DFT results

According to SevenNet-l3i5 (machine-learned potential), K₂HfH₂F₄ (Amm2, no. 38) (remark: doubtful: the cell and its end members may not have kept one structure) has a K₂HfH₆–K₂HfF₆ mixing energy (P-62m endmembers as reference) of 18.72 meV per atom.